Simulation summary

Y-Ir-Zn compound Y₃Ir₈Zn in R3m
functional: DFT-r2SCAN
nearest neighbours (Ir–Ir): 2.61 Å
nearest neighbours (Ir–Zn): 2.83 Å
nearest neighbours (Y–Ir): 3.00 Å

manganese rhodium arsenide MnRhAs₂ in P-3m1
functional: DFT-r2SCAN
reflectance (450 nm): 49 %
reflectance (550 nm): 52 %
reflectance (633 nm): 50 %
reflectance (650 nm): 52 %

iron aluminum germanide Fe₇Al₄Ge₆ in Im-3m
functional: DFT-r2SCAN
volume: 13.4 Å³/atom

antimonselite (antimony selenide)
functional: GW (G0W0@r2SCAN)
theoretical least direct gap: 1.49 eV
quasiparticle weight at valence top: 0.76
quasiparticle weight at conduction bottom: 0.78
theoretical band gap with spin-orbit coupling: 1.37 eV
theoretical least direct gap with spin-orbit coupling: 1.39 eV
observed: smallest direct gap 1.22 eV, band gap 1.2 eV (300 K)